Computed values

1. freestanding Hf0.5Zr0.5O2 membrane with (001) faces and 6 cation layers, derived from the polar oIII polymorph (Pca2_1), polar axis c, Hf and Zr in alternate planes, 1×2 cell, with 2 × (OH⁻ added on the positive face and H⁺ added on the negative face), doped with 1 Y for Hf and 1 interstitial H per 53 Å² cell, dopants in the middle layers: LDA on r2SCAN+rVV10 geometries (remark: not checked against measurements) solution energy, taking up bixbyite Y2O3 and H2O and giving off monoclinic HfO2 -0.415 eV per Y
2. a free-standing (001) film of 6 cation layers cut from monoclinic (P21/c) HfO2, 2×1 cell, bare, doped with 1 Y for Hf and 1 interstitial H per 53 Å² cell, dopants in the second cation layer: PBEsol on r2SCAN+rVV10 geometries (remark: not checked against measurements; includes a move of the H to the surface) solution energy, taking up bixbyite Y2O3 and H2O and giving off monoclinic HfO2 -0.771 eV per Y, doping-induced shift of the dopant-side vacuum level relative to the far-side vacuum level -0.96 eV
3. unsupported 6-cation-layer ZrO2 (111) slab cleaved from the monoclinic P21/c phase, clean surfaces, 2 Y substituting for Zr and 1 O vacancy per 49 Å² cell, dopants in the subsurface (second) cation layer: one-shot HSE06 on r2SCAN+rVV10 orbitals and geometries (remark: not checked against measurements) E_sol (from bixbyite Y2O3, releasing m-ZrO2) 0.065 eV per Y